- Mg1 P1 Pd5 (P4/mmm), Mg–Pd antisite pair, charge: 0: r2SCAN formation energy of a close antisite pair 1.55 eV
- Ge3 Li2 Pr2 (Cmcm), Ge–Li antisite pair, charge: 0: r2SCAN formation energy of a close antisite pair 0.94 eV